Calculated properties

Compound	Space group	Functional	Result
BaInGa₂Ge	Imm2, orthorhombic	r2SCAN	ρλ product along the least favorable axis 97.2 ×10⁻¹⁶ Ω m²
CaPd₄Zn₈	I4/mmm, tetragonal	r2SCAN	ρλ product along the least favorable axis 20.4 ×10⁻¹⁶ Ω m²
LaPt₂Zn₉	I4₁/amd, tetragonal	r2SCAN	ρλ product along the least favorable axis 22.3 ×10⁻¹⁶ Ω m²
Pd2In	Pnma	r2SCAN	ρλ product along the least favorable axis 23.4 ×10⁻¹⁶ Ω m²
Ca₈IrGa₂	C2/m, monoclinic	r2SCAN	ρλ product along the least favorable axis 38.2 ×10⁻¹⁶ Ω m²
YbSnTeO₆	P312, trigonal	r2SCAN	ρλ product along the least favorable axis 101 ×10⁻¹⁶ Ω m²
ScZr₉In₂	P4/mmm, tetragonal	r2SCAN	ρλ product along the least favorable axis 27.8 ×10⁻¹⁶ Ω m²
ErZrSb	I4/mmm, tetragonal	r2SCAN	ρλ product along the least favorable axis 24.2 ×10⁻¹⁶ Ω m²; degree of transport spin polarisation 15 %
Sc6Pd5	Cmmm	r2SCAN	ρλ product along the least favorable axis 17.8 ×10⁻¹⁶ Ω m²
Y₂NiAu	P2₁/m, monoclinic	r2SCAN	ρλ product along the least favorable axis 26.7 ×10⁻¹⁶ Ω m²
La5MgGa4	P4/mmm	r2SCAN	ρλ product along the least favorable axis 35.8 ×10⁻¹⁶ Ω m²
Ti₃Ir₂Pt	P4/mmm, tetragonal	r2SCAN	ρλ product along the least favorable axis 17.4 ×10⁻¹⁶ Ω m²